Simulation summary

At the LDA against the same mixture level, trigonal HfMoO₇Te (space group P3m1, no. 156) (compare: mixture) shows a formation energy with respect to competing phases (LDA) of 105 meV atom⁻¹.
At the LDA against the same mixture level, orthorhombic calcium pentafluoroaluminate (CaAlF₅) (space group Pnma, no. 62) (compare: mixture) shows a formation energy with respect to competing phases (LDA) of 17 meV atom⁻¹.
According to LDA against the same mixture, orthorhombic Pt₄Ru₄Sb (space group Cmmm, no. 65) (compare: mixture) has a formation energy with respect to competing phases (LDA) of 45 meV atom⁻¹.
At the LDA against the same mixture level, ZnAu2RhO4 (space group P2/m) (compare: mixture) shows a formation energy with respect to competing phases (LDA) of 22 meV atom⁻¹.
According to LDA against the same mixture, hexagonal BaBiCu (space group P6₃/mmc, no. 194) (compare: mixture) has a formation energy with respect to competing phases (LDA) of 69 meV atom⁻¹.
According to LDA against the same mixture, NaNi2GeO6 (space group C2/m) (compare: mixture) has a formation energy with respect to competing phases (LDA) of 20 meV atom⁻¹.
According to LDA against the same mixture, monoclinic radium azide (Ra(N₃)₂) (space group C2/c, no. 15) (compare: mixture) has a formation energy with respect to competing phases (LDA) of -45 meV atom⁻¹.
According to LDA against the same mixture, TiWC2 (space group P63/mmc) (compare: mixture) has a formation energy with respect to competing phases (LDA) of -14 meV atom⁻¹.
According to LDA against the same mixture, KLi6AsSe2 (space group R-3m) (compare: mixture) has a formation energy with respect to competing phases (LDA) of 25 meV atom⁻¹.
According to LDA against the same mixture, Ta4MnB5 (space group Cmcm) (compare: mixture) has a formation energy with respect to competing phases (LDA) of 42 meV atom⁻¹.
At the LDA against the same mixture level, hexagonal BNaO₄Ti (space group P-6c2, no. 188) (compare: mixture) shows a formation energy with respect to competing phases (LDA) of 85 meV atom⁻¹.
According to LDA against the same mixture, cubic ErLiRh₂ (space group Fm-3m, no. 225) (compare: mixture) has a formation energy with respect to competing phases (LDA) of 42 meV atom⁻¹.
According to LDA against the same mixture, OsGe4P4 (space group P1) (compare: mixture) has a formation energy with respect to competing phases (LDA) of 47 meV atom⁻¹.
At the LDA against the same mixture level, hexagonal BrIrTe (space group P6₃mc, no. 186) (compare: mixture) shows a formation energy with respect to competing phases (LDA) of 76 meV atom⁻¹.
According to LDA against the same mixture, orthorhombic AsCoNb (space group Pnma, no. 62) (compare: mixture) has a formation energy with respect to competing phases (LDA) of -125 meV atom⁻¹.
At the LDA against the same mixture level, cubic yttrium dodecaboride (YB₁₂) (space group Fm-3m, no. 225) (compare: mixture) shows a formation energy with respect to competing phases (LDA) of -18 meV atom⁻¹.
According to LDA against the same mixture, orthorhombic B₄ReTc (space group Pmmn, no. 59) (compare: mixture) has a formation energy with respect to competing phases (LDA) of -3 meV atom⁻¹.
At the LDA against the same mixture level, triclinic Cd(OH)Cl·4H₂O (space group P1, no. 1) (compare: mixture) shows a formation energy with respect to competing phases (LDA) of 41 meV atom⁻¹.
At the LDA against the same mixture level, orthorhombic chromium difluoride dioxide (CrO₂F₂) (space group Fdd2, no. 43) (compare: mixture) shows a formation energy with respect to competing phases (LDA) of -67 meV atom⁻¹.
At the LDA against the same mixture level, orthorhombic PRhTa (space group Pnma, no. 62) (compare: mixture) shows a formation energy with respect to competing phases (LDA) of -7 meV atom⁻¹.
At the LDA against the same mixture level, Mn2CuGa (space group P4/nmm) (compare: mixture) shows a formation energy with respect to competing phases (LDA) of -59 meV atom⁻¹.
At the LDA against the same mixture level, γ-molybdenum monocarbide (compare: mixture) shows a formation energy with respect to competing phases (LDA) of -79 meV atom⁻¹.